{"compound": "Cu(dmap)2 adsorbed on Al-terminated θ-CuAl2(001) precovered with 2.7 C2H5 per nm²", "system": "1.83 nm² cell, dmap: 1-dimethylamino-2-propoxide", "method": "rev-vdW-DF2", "remark": "the surface itself rearranges; an adsorbed state may be short-lived", "max. C-N bond length (adsorbate) [Å]": 1.49, "Cu–N bond distance in the adsorbate [Å]": 2.07}